Crystal & Symmetry & Theory & Average volume per atom [Å^3/atom] \\
\hline
Zn$_{2}$Au$_{2}$Ca$_{3}$Sb$_{4}$ & P-3m1 & GGA-PBEsol & 24.9 \\